Q: What does rev-vdW-DF2 give for Ti(CH2)(CH3)* on N/Ti-terminated TiN(100) (remark: this method missed its lab check)?
A: The formation energy E_f with respect to solid titanium and gaseous CH4 and H2 is 1.82 eV.

Task: estimate the ωB97M-V//ωB97X-D3(BJ) result for the gas-phase dissociation HfFCl⁻ → HfCl⁻ + F (remark: not checked against measurements).
Answer: reaction energy for dissociation at 0 K 7.59 eV

Q: What does HSE06-D3(BJ)//r²SCAN+rVV10 give for the etch reaction AlF3(s) + Hacac(g) → AlF2(acac)(g) + HF(g) of solid AlF3 (space group R-3c) (remark: only r2SCAN+rVV10 has a lab check's verdict)?
A: The overall ΔE per removed atom is 1.94 eV.

Q: What does r2SCAN give for a Zn atom (bonded to 4 O; 3.47 Å from the defect) at an O vacancy holding one H (charge -1; as H on metal; the missing O was bonded to 2 In and 1 Zn; nearest metals In at 1.9 Å, In at 2.0 Å, In at 2.6 Å, Ga at 3.2 Å and Ga at 3.3 Å) in melt-quenched amorphous InGaZnO4 (quench rate 270 K/ps) (remark: not checked against measurements; a learned potential made the glass; metals trap two of the electrons, and in HSE06 such forms are almost never as stable as charge +1; includes a lasting rearrangement of the glass; without the cell's charged background, about 0.2 eV higher per unit of positive charge; with the core hole its sign may differ)?
A: The initial-state zinc 1s core-electron binding energy minus its mean value in the film without defects is -0.09 eV and the initial-state chemical shift of the Zn 1s XPS binding energy from the same atom's defect-free value is 0.10 eV.

Task: estimate the RPBE//rev-vdW-DF2 result for the reaction SiH3Cl* → SiH3* + Cl* on Si-terminated hexagonal MoSi2(10-11) (remark: the saddle is mainly another motion than the bond's breaking; further bonds break past the saddle).
Answer: E_TS relative to the gas-phase reactant 0.50 eV

Task: estimate the one-shot HSE06 on r²SCAN+rVV10 orbitals and geometries result for an unsupported (-201) thin film of β-phase (C2/m) Ga2O3 with a thickness of 6 cation layers (indices based on a 12.2 × 3.0 × 5.8 Å unit cell, 2×1 supercell, coverage of 1 H2O per 45 Å² on each side) (remark: not checked against measurements; sensitive to the arrangement of H; the k-mesh can miss a band edge).
Answer: depth of the bulk conduction band minimum below the mean vacuum level of the two faces 4.51 eV

Task: estimate the HSE06 (relaxed in HSE06) result for substitutional N on the O site in amorphous In-Zn-O (In:Zn = 1:5) (at the oxygen site bound to zinc at 1.98 and 2.01 Å and to indium at 2.16 and 2.23 Å prior to defect formation) (remark: a learned potential made the glass; not checked against measurements, and a related check on crystals missed; one site in one model).
Answer: E_CBM - E(0/+) 0.69 eV, E_CBM - E(-/0) 0.77 eV, E(-/+) - E_VBM 1.28 eV, E(0/+) - E_VBM 1.33 eV and E(-/0) - E_VBM 1.24 eV

Q: What does ωB97M-V/SMD//B3LYP-D4 with no outer waters give for [Co(CH4N2O)(H2O)5]2+ in water (octahedral, quartet, ligand bound by 1 carbonyl O; ligand, in any protonation state: urea)?
A: The Wiberg bond order from Co to the ligand's carbonyl O is 0.20, the minimum Co–water Wiberg bond order is 0.15 and the Co–H₂O Wiberg bond order (highest value) is 0.16.

Q: What does HSE06 give for C_O defect near the interface between amorphous Al2O3 and the amorphous InGaZnO4 beneath it (depth in a-InGaZnO4 = 1.2 Å, relative to interface 1) (remark: one site in one model; one charge is only metastable; includes a wider rearrangement of the stack; this method missed its lab check)?
A: The (+4/+3) charge transition level above the a-InGaZnO4 VBM is 4.16 eV.

Task: estimate the r²SCAN+rVV10 result for a C atom (bonded to 3 H and N; one of 4 alike) of intact adsorbed SiMe2(NMe2)2 on Ru(0001) (clean surface) (θ = 0.99 nm⁻²).
Answer: shortest C–H bond length 1.09 Å, distance from C to its farthest bonded H neighbor 1.10 Å, C–N bond length 1.48 Å and height z (z = 0 at the top heavy atom of the adsorbate-free surface) 2.8 Å

Q: What does PBE0-D3(BJ) give for the gas-phase reaction SiHMe(OEt)2 → SiHMe(OEt) + OEt?
A: The Si-O bond length to the leaving ligand in the reactant is 1.643 Å, the Wiberg-Mayer bond order to the leaving group (total) is 0.77, the compliance-based force constant of the bond that breaks is 458 N/m, the Bader fragment charge of the leaving ligand before dissociation is -0.83 e and the electronic bond dissociation energy without fragment relaxation is 499 kJ mol⁻¹.

Task: estimate the harmonic transition-state theory on rev-vdW-DF2 result for the reaction O3* → O2* + O* on Rh(111) precovered with 4.0 Cl per nm² (1.01 nm² cell) (remark: this method missed its lab check on clean surfaces' barriers; a stray imaginary mode, so a lower structure may lie near; no saddle was found on the path).
Answer: log10 of the reverse rate coefficient in s⁻¹ per surface site at 300 °C, for unit coverages of the reacting species -6.5 and log10 of the reactive sticking coefficient at 300 °C, neglecting site blocking by the layer 0.0

Q: What does HSE06 give for a N–Sn defect pair (N_O–Sn_Si) in α-quartz SiO2 (charge 0, spin 1/2, about C1 symmetry, nucleus: Sn with 3 O at 1.91 to 1.92 Å and 1 N at 1.99 Å, part of the defect, 1.99 Å from the atom with the most spin)?
A: The N↑ − N↓ in the atom's Voronoi cell is 0.000 electrons, the PAW-sphere s spin population of the atom is -0.010 electrons, the site-projected net spin of p character (PAW sphere) is -0.010 electrons, the d-orbital spin population in the atom's PAW sphere is 0.014 electrons and the f component of the site's PAW-sphere spin magnetisation is 0.007 electrons.

Task: estimate the rev-vdW-DF2 on r²SCAN+rVV10 geometries result for single Sb atom on freestanding pristine monolayer 1H-MoS2 (remark: the same calculation in r2SCAN+rVV10 missed its lab check).
Answer: −ΔE_ads at the most stable site, relative to the free atom 0.49 eV and penetration transition-state energy vs. free atom 5.58 eV

Task: estimate the r²SCAN on r²SCAN+rVV10 geometries result for a Cl atom (bonded to Si of the surface; one of 2 alike) of reacted Cl2 (split into 2 × Cl (on Si)) on Si(100)-(2×1) with the dangling bond of every dimer atom saturated by one H (θ = 0.85 nm⁻²) (remark: other products may be lower).
Answer: ground-state Bader charge of Cl -0.76 e, Bader atomic charge q(Cl) in the core-hole final state, hole charge counted -0.02 e and core-hole-induced increase in the adsorbate's Bader electron count (overestimates CT) 0.23

Q: What does r2SCAN give for interstitial H next to interstitial N in wurtzite AlN (space group P63mc) (charge 0, C1 symmetry, local vibrational mode: the 2nd highest of 4, a bend or wag of H across its bond to N)?
A: The mode frequency (harmonic) is 1497 cm⁻¹, the localised-mode wavenumber in the harmonic approximation for ¹⁵N rather than ¹⁴N on the defect's N site is 1495 cm⁻¹ and the harmonic wavenumber ν̃ with one nitrogen-14 atom 1.46 Å from the defect's nitrogen replaced by nitrogen-15 is 1495 cm⁻¹.

Task: estimate the ωB97M-V//ωB97X-D3(BJ) result for the gas-phase conversion of Al(CH3)2Cl to Al(SiH3)(CH3)2 via silylation by Si2H6 with release of SiH3Cl.
Answer: Eckart-barrier tunneling enhancement factor at the highest saddle point at 100 °C 1.1, Eckart-barrier tunneling enhancement factor at the highest saddle point at 200 °C 1, Eckart-barrier tunneling enhancement factor at the highest saddle point at 300 °C 1 and Eckart-barrier tunneling enhancement factor at the highest saddle point at 400 °C 1

Task: estimate the r2SCAN result for a P–vacancy defect pair (P_Se–Va_Se) in 2H-WSe2 (2H polytype, at the measured lattice, charge -1, atom: W with 1 P at 2.42 Å and 4 Se at 2.51 to 2.53 Å, 2.4 Å from the defect).
Answer: ground-state Bader charge of W 0.89 e and W Bader charge variation ΔQ with respect to the perfect lattice -0.19 e

Q: What does B2GP-PLYP-D3(BJ)//ωB97X-D3(BJ) give for the gas-phase dissociative electron attachment e⁻ + Al(NEt2) → Al⁻ + NEt2 (remark: not checked against measurements)?
A: The E_th (thermochemical, 0 K) is 3.41 eV.

Task: estimate the r²SCAN-D4//ωB97X-D3(BJ) result for an intermediate in the gas-phase formation of Al(C2H5)(CH3)2 and AlH(C2H5)2 from AlH(CH3)2 and Al(C2H5)3 via ligand exchange (singlet state, old and new bonds both present) (remark: not checked against measurements).
Answer: enthalpy at 298 K with respect to the infinitely separated reactants -127.8 kJ mol⁻¹

Task: estimate the r2SCAN result for W on Si's site in zinc-blende GeSi (space group F-43m).
Answer: tungsten Bader net charge at a total defect charge of 0 0.55 e

Q: What does rev-vdW-DF2 give for Mn substituting for one Mo atom 4.0 Å beneath the stepped Mo(321) surface (remark: its moment differs between functionals, so its structure may too)?
A: The change in the slab's magnetic moment is 2.1 μB.

Q: What does r²SCAN+rVV10 give for gallium-doped wurtzite Al0.67Sc0.33N (50% of cation sites) (unstressed single-domain crystal, disorder represented by a single Ga24Sc16Al8N48 quasirandom cell)?
A: The clamped-ion e33 is -0.79 C m⁻², the internal-relaxation part of the piezoelectric stress coefficient e33 is 2.68 C m⁻² and the clamped-ion component C33 of the elastic tensor is 362 GPa.

Task: estimate the r²SCAN on HSE06 geometries result for a vacant Si site (Va_Si) in 3C-SiC (space group F-43m) (3C polytype, charge +1, spin 1/2, about C2v symmetry, nucleus: Si with 4 C at 1.85 to 1.90 Å, 1.85 Å from the atom with the most spin, mean of 6 alike) (remark: a lower, rearranged state exists; the state is in doubt; may be spin-contaminated; the isotropic part lacks core polarization).
Answer: ²⁹Si a_iso 29.8 MHz and ²⁹Si dipolar hyperfine coupling T (A∥ = a_iso + 2T) 0.90 MHz

Task: estimate the r²SCAN+rVV10 result for the reaction HfCl4 → HfCl3* + Cl* at a full inhibitor layer of ethanol (bound by EtOH → C2H5O* + ½ H2; 4.2 per nm²), less one molecule per cell, on bare Pt(111) slab (1.67 nm² of surface per supercell) (remark: not checked against measurements; the inhibitors move aside, over an unknown barrier).
Answer: ΔE, separated reactants → adsorbed products -1.35 eV

Q: What does r²SCAN+rVV10//rev-vdW-DF2 give for the elementary step *CHNH2 → *CNH2 + *H over Sc/Si-terminated ScSi(010) (lattice parameters ordered c < a < b) (remark: the same calculation in rev-vdW-DF2 missed its lab check; the program warned about an electronic state)?
A: The energy barrier for the surface reaction from the adsorbed initial state is 1.00 eV.

Q: What does ωB97M-V//ωB97X-D3(BJ) give for the gas-phase oxygen transfer Ir(acac)(CO) + N2O → IrO(acac)(CO) + N2 (acac: acetylacetonate) (remark: this method missed its lab check on activation energies; strong spin-orbit coupling is left out)?
A: The H(TS) − H(separated reactants) at 298 K on the singlet (S = 0) surface is 11.6 kJ mol⁻¹.

Q: What does scalar-relativistic r²SCAN give for an isolated system of one neutral beryllium atom and one neutral bromine atom (lowest-energy spin-unrestricted solution found)?
A: The net unpaired electron count at an internuclear distance of 0.35 Å is 1, the net unpaired electron count at an internuclear distance of 0.4 Å is 1, the net unpaired electron count at an internuclear distance of 0.45 Å is 1, the net unpaired electron count at an internuclear distance of 0.5 Å is 1, the net unpaired electron count at an internuclear distance of 0.6 Å is 1 and the net unpaired electron count at an internuclear distance of 0.7 Å is 1.

Q: What does r2SCAN give for an O-O dimer formed by self-trapped holes (peroxide, defect charge +2) in an amorphous oxide with cation ratio In:Ga:Zn = 4:2:3 (charge +2, as a peroxide ion, with O bonded to Zn at 2.01 Å, In at 2.18 Å, and O bonded to Ga at 1.97 Å, In at 2.22 Å) (remark: a learned potential made the glass)?
A: The bond distance R_O–O is 1.485 Å, the highest harmonic wavenumber of the defect with the host atoms frozen is 858 cm⁻¹ and the Bader charge averaged over those O atoms is -0.69 e.

Q: What does r²SCAN+rVV10 on rescaled r²SCAN geometries give for H trapped at a vacancy of N in HfN (space group Fm-3m) (remark: not checked against measurements)?
A: The log₁₀(N_vac/N_host) for a trapped H fraction of 0.5 at T = 100 °C is -24.9, the log₁₀(N_vac/N_host) for a trapped H fraction of 0.5 at T = 400 °C is -14.0 and the log₁₀(N_vac/N_host) for a trapped H fraction of 0.5 at T = 800 °C is -9.0.

Task: estimate the PBE0-D3(BJ)//ωB97X-D3(BJ) result for the gas-phase ion-pair formation e⁻ + SiH3(OPh) → SiH3⁺ + OPh⁻ + e⁻ (remark: not checked against measurements).
Answer: E_th (thermochemical, 0 K) 9.77 eV

Q: What does ωB97X-D3(BJ) give for the homogeneous gas reaction in which Rh(CH2CHCH2)3 and AlH3 swap ligands to yield RhH(CH2CHCH2)2 and AlH2(CH2CHCH2)?
A: The r(Rh–C) of the reacting bond in the first reactant is 2.13 Å, the Mayer bond order in reactant 1 of the Rh–C bond involved in the reaction is 1.77, the q(Rh) (Hirshfeld, reactant 1) is 0.39 e, the R_Al–H (reacting bond in reactant 2) is 1.59 Å, the Mayer bond order of the second reactant's reacting aluminum–hydrogen bond is 0.95 and the Hirshfeld atomic charge q(Al) in the second reactant is 0.49 e.